DFT results

With harmonic transition-state theory on r2SCAN+rVV10//rev-vdW-DF2, we obtain for the reaction Rh(CH2CHCHCH2)(Cp)* → Rh(CH2CHCHCH)(Cp)* + H* on Rh(111) precovered with 5.7 NH per nm² (1.57 nm² surface supercell) (remark: the same calculation in rev-vdW-DF2 missed its lab check on clean surfaces' barriers; an adsorbate's ring lies on the surface, and has nearly left its metal; an adsorbed state may be short-lived; the slab's lower magnetic state isn't used; may be too fast, as any rise to the separated fragments isn't counted) a log10(k1/s⁻¹), forward step, T = 200 °C of 5.3, a log10(k1/s⁻¹), forward step, T = 300 °C of 6.7 and a log10(k1/s⁻¹), forward step, T = 400 °C of 7.6.
With harmonic transition-state theory on optB88-vdW//rev-vdW-DF2, we obtain for the reaction Ru(cod)(CO)3* → Ru(CO)3* + cod* on Ru(0001) precovered with 7.5 O per nm² (1.59 nm² cell, cod: 1,5-cyclooctadiene) (remark: the same calculation in rev-vdW-DF2 missed its lab check on clean surfaces' barriers; a ligand is bound by another atom than usual; the barrier may be far too high, as the path may not begin at the reactant's lowest pose; only an estimate, as no saddle converged; may be too fast, as any rise to the separated fragments isn't counted) a log10(k1/s⁻¹), forward step, T = 200 °C of -1.3, a log10(k1/s⁻¹), forward step, T = 300 °C of 2.0 and a log10(k1/s⁻¹), forward step, T = 400 °C of 4.4.